Calculated properties

NbCrN2 (space group R-3m) was studied in MACE-MPA-0 (machine-learned potential), where its Voigt–Reuss–Hill shear modulus equals 82.28 GPa, its Young's modulus (Voigt–Reuss–Hill average) equals 224.5 GPa, its elastic constant C11 equals 384.7 GPa, its elastic constant C12 equals 212.7 GPa, its elastic constant C13 equals 223.0 GPa and its elastic constant C33 equals 397.4 GPa.
In3PAsSb (space group Imm2) was studied in PET-MAD-S 1.6+D3(BJ) (machine-learned potential), where its Voigt–Reuss–Hill shear modulus equals 25.03 GPa, its Young's modulus (Voigt–Reuss–Hill average) equals 65.30 GPa, its ν_H equals 0.304, its empirically estimated Vickers hardness equals 3.780 GPa, its polycrystalline longitudinal elastic wave velocity v_l equals 4.042 km/s and its transverse wave speed c_T in a polycrystalline solid equals 2.144 km/s.
zincblende ZnS was studied in PET-MAD-S 1.6 (machine-learned potential), where its Voigt–Reuss–Hill shear modulus equals 34.33 GPa, its Young's modulus (Voigt–Reuss–Hill average) equals 89.39 GPa, its elastic constant C11 equals 103.0 GPa, its elastic constant C12 equals 61.26 GPa and its elastic constant C44 equals 47.96 GPa. Measurements on it find a shear modulus of 33 GPa (cubic, 293 K, polycrystal average from single-crystal data), a Young's modulus of 74.5 GPa (Cleartran), a C11 of 104.6 GPa (zincblende, 300 K), a C12 of 65.34 GPa (cubic, single crystal, 298 K) and a C44 of 46.13 GPa (β, single crystal).
Ca2AsCl (space group P3m1) was studied in PBE+D3, where its Voigt–Reuss–Hill shear modulus equals 7.87 GPa, its Young's modulus (Voigt–Reuss–Hill average) equals 22.01 GPa, its elastic constant C11 equals 62.68 GPa, its elastic constant C12 equals 21.37 GPa and its elastic constant C13 equals 22.50 GPa.
CrTi2HfN4 (space group Pmmm) was studied in MACE-MPA-0 (machine-learned potential), where its Voigt–Reuss–Hill shear modulus equals 101.9 GPa, its Young's modulus (Voigt–Reuss–Hill average) equals 262.9 GPa, its ν_H equals 0.290, its polycrystalline longitudinal elastic wave velocity v_l equals 6.534 km/s, its transverse wave speed c_T in a polycrystalline solid equals 3.555 km/s and its Debye temperature derived from elastic moduli equals 551.0 K.
Within GFN1-xTB (tight binding), CoPtNi2Si4 (space group P21/m) (remark: doubtful: it relaxed to a cell whose proportions differ from the given one's by over 8%) is found to have a Voigt–Reuss–Hill shear modulus of 43.12 GPa, a Young's modulus (Voigt–Reuss–Hill average) of 115.8 GPa, a ν_H of 0.343, a polycrystalline longitudinal elastic wave velocity v_l of 5.013 km/s, a transverse wave speed c_T in a polycrystalline solid of 2.449 km/s and a Debye temperature derived from elastic moduli of 340.1 K.
Within LDA, GeSiO4 (space group F-43m) is found to have a Voigt–Reuss–Hill shear modulus of 42.96 GPa, a Young's modulus (Voigt–Reuss–Hill average) of 116.4 GPa, an elastic constant C11 of 163.5 GPa, an elastic constant C12 of 119.2 GPa and an elastic constant C44 of 66.75 GPa.
Within MACE-MPA-0 (machine-learned potential), AlTiBi2O6 (space group R3) is found to have a Voigt–Reuss–Hill shear modulus of 42.54 GPa, a Young's modulus (Voigt–Reuss–Hill average) of 113.5 GPa, an elastic constant C11 of 210.2 GPa, an elastic constant C12 of 121.5 GPa, an elastic constant C13 of 63.23 GPa and an elastic constant C33 of 148.1 GPa.
Within SevenNet-l3i5 (machine-learned potential), Bi4PO4I (space group C2/m) is found to have a Voigt–Reuss–Hill shear modulus of 24.85 GPa and a Young's modulus (Voigt–Reuss–Hill average) of 63.35 GPa.
PtW3Si5 (space group Imm2) was studied in SevenNet-0 (machine-learned potential), where its Voigt–Reuss–Hill shear modulus equals 39.65 GPa and its Young's modulus (Voigt–Reuss–Hill average) equals 111.5 GPa.
Within PET-MAD-S 1.6 (machine-learned potential), SnTaSi8C10 (space group R3m) is found to have a Voigt–Reuss–Hill shear modulus of 144.1 GPa, a Young's modulus (Voigt–Reuss–Hill average) of 348.7 GPa, an elastic constant C11 of 411.9 GPa, an elastic constant C12 of 97.24 GPa, an elastic constant C13 of 76.49 GPa and an elastic constant C33 of 479.4 GPa.
Within PET-OMat-S (machine-learned potential), SnGeC14 (space group P-42m) is found to have a Voigt–Reuss–Hill shear modulus of 244.0 GPa, a Young's modulus (Voigt–Reuss–Hill average) of 569.7 GPa, an elastic constant C11 of 549.8 GPa, an elastic constant C12 of 145.6 GPa, an elastic constant C13 of 151.9 GPa and an elastic constant C33 of 571.0 GPa.
Within SevenNet-0 (machine-learned potential), YScO3 (space group R-3) (in the ScInO3 lattice) is found to have a Voigt–Reuss–Hill shear modulus of 61.55 GPa, a Young's modulus (Voigt–Reuss–Hill average) of 166.8 GPa, an elastic constant C11 of 296.7 GPa, an elastic constant C12 of 181.2 GPa, an elastic constant C13 of 142.2 GPa and an elastic constant C33 of 231.5 GPa.
InB2Sb3 (space group P3m1) was studied in PET-OMAD-S (machine-learned potential), where its Voigt–Reuss–Hill shear modulus equals 16.78 GPa, its Young's modulus (Voigt–Reuss–Hill average) equals 45.96 GPa, its elastic constant C11 equals 109.2 GPa, its elastic constant C12 equals 34.35 GPa, its elastic constant C13 equals 41.08 GPa and its elastic constant C33 equals 80.94 GPa.
cubic perovskite CaTlF3 was studied in LDA, where its Voigt–Reuss–Hill shear modulus equals 27.50 GPa, its Young's modulus (Voigt–Reuss–Hill average) equals 72.77 GPa, its elastic constant C11 equals 144.8 GPa, its elastic constant C12 equals 30.46 GPa and its elastic constant C44 equals 16.02 GPa.
SnSi7 (space group Pmm2) was studied in PBEsol, where its Voigt–Reuss–Hill shear modulus equals 53.63 GPa, its Young's modulus (Voigt–Reuss–Hill average) equals 132.8 GPa, its ν_H equals 0.238, its empirically estimated Vickers hardness equals 8.099 GPa and its polycrystalline longitudinal elastic wave velocity v_l equals 7.163 km/s.
anatase-type ZrO2 was studied in rigid-ion Morse (force field), where its Voigt–Reuss–Hill shear modulus equals 69.05 GPa, its Young's modulus (Voigt–Reuss–Hill average) equals 185.9 GPa, its relative energy (rutile phase = 0) equals 114.7 meV atom⁻¹, its ν_H equals 0.346, its polycrystalline longitudinal elastic wave velocity v_l equals 7.827 km/s and its transverse wave speed c_T in a polycrystalline solid equals 3.798 km/s. As measured, ZrO2 (baddeleyite, P21/c) has a shear modulus of 97 GPa. As measured, ZrO2 (phase not stated) has a Young's modulus of 200 GPa, a Poisson's ratio of 0.3 (ceramic), a longitudinal speed of sound of 7020 m/s (ceramic, sample density 5.70 g/cm3) and a transverse speed of sound of 3660 m/s (ceramic, sample density 5.70 g/cm3).
TiNbO4 (space group Pmn21) was studied in MACE-MPA-0 (machine-learned potential), where its Voigt–Reuss–Hill shear modulus equals 75.07 GPa, its Young's modulus (Voigt–Reuss–Hill average) equals 199.6 GPa, its ν_H equals 0.329, its polycrystalline longitudinal elastic wave velocity v_l equals 7.737 km/s, its transverse wave speed c_T in a polycrystalline solid equals 3.904 km/s and its Debye temperature derived from elastic moduli equals 577.2 K.
Cd5SeTe4 (space group I-4) was studied in PET-OMat-S+D3(BJ) (machine-learned potential), where its Voigt–Reuss–Hill shear modulus equals 12.25 GPa, its Young's modulus (Voigt–Reuss–Hill average) equals 33.46 GPa, its elastic constant C11 equals 54.82 GPa, its elastic constant C12 equals 32.84 GPa, its elastic constant C13 equals 36.97 GPa and its elastic constant C33 equals 50.60 GPa.
ZnCuO2 (space group P-6m2) was studied in MACE-MPA-0 (machine-learned potential) (remark: doubtful: the cell is unstable against strain in DFT), where its Voigt–Reuss–Hill shear modulus equals 22.26 GPa, its Young's modulus (Voigt–Reuss–Hill average) equals 63.60 GPa, its elastic constant C11 equals 167.3 GPa, its elastic constant C12 equals 152.8 GPa, its elastic constant C13 equals 126.3 GPa and its elastic constant C33 equals 191.7 GPa.
Al2InScO6 (space group R3) was studied in SevenNet-l3i5 (machine-learned potential), where its Voigt–Reuss–Hill shear modulus equals 92.02 GPa, its Young's modulus (Voigt–Reuss–Hill average) equals 234.6 GPa, its elastic constant C11 equals 350.3 GPa, its elastic constant C12 equals 156.3 GPa, its elastic constant C13 equals 91.03 GPa and its elastic constant C33 equals 237.8 GPa.
Within PET-OMat-S (machine-learned potential), GeNbCSn (space group Pmm2) (remark: doubtful: it relaxed to a cell whose proportions differ from the given one's by over 8%) is found to have a Voigt–Reuss–Hill shear modulus of 13.58 GPa, a Young's modulus (Voigt–Reuss–Hill average) of 38.54 GPa, a ν_H of 0.419, a polycrystalline longitudinal elastic wave velocity v_l of 4.001 km/s, a transverse wave speed c_T in a polycrystalline solid of 1.496 km/s and a Debye temperature derived from elastic moduli of 185.4 K.
In2PAs (space group R3m) was studied in GFN1-xTB (tight binding), where its Voigt–Reuss–Hill shear modulus equals 18.27 GPa, its Young's modulus (Voigt–Reuss–Hill average) equals 49.75 GPa, its elastic constant C11 equals 88.39 GPa, its elastic constant C12 equals 47.55 GPa, its elastic constant C13 equals 42.51 GPa and its elastic constant C33 equals 95.83 GPa.
BeSO4 (space group I-4) was studied in MACE-MPA-0 (machine-learned potential), where its Voigt–Reuss–Hill shear modulus equals 31.97 GPa, its Young's modulus (Voigt–Reuss–Hill average) equals 71.03 GPa, its elastic constant C11 equals 79.30 GPa, its elastic constant C12 equals -19.08 GPa, its elastic constant C13 equals 20.84 GPa and its elastic constant C33 equals 83.55 GPa.